Simulation summary

According to BLYP, Pt4CoGe3 [I4/mmm] (remark: doubtful: it includes the strain energy of another functional's geometry) has a ΔHf of 0.06 eV per atom.
According to r²SCAN, Ir4FeLa2Ge3 [P-4m2] (remark: not the ground state) has a polycrystalline transverse sound velocity of 2.191 km s⁻¹ and an elastic Debye temperature θD of 277.0 K.
According to evGW@r2SCAN, In2Ba3As2P2 [Cm] ((001) in-plane biaxial strain of -0.75%) has a computed smallest valence-to-conduction band gap at the same k-point of 1.080 eV.
According to DFT-LDA, antifluorite dimagnesium plumbide has a lowest Γ-point phonon frequency excluding acoustic modes (imaginary reported as negative) of 176.3 cm⁻¹.